Calculated properties

At the DFT (PBEsol) level, the band of the skeletal bend at C bonded to O and Ru (mixed with the skeletal bend at Ru bonded to two C and three O; the higher in wavenumber of 2 such; 2 modes per cell) at the reacting site after the step O-Ru(C5H5)(CO)2* + H2O → O-Ru(OH)(CO)2* + CpH (earlier: RuCpEt(CO)2 binds at O-H and loses Et as C2H6) on α-cristobalite SiO2(101) with 4.9 single silanols per nm² (1.6 nm² cell) (remark: such values missed their lab check in r2SCAN+rVV10; the product may have lower forms) shows an intensity-weighted average harmonic wavenumber of 547 cm^-1.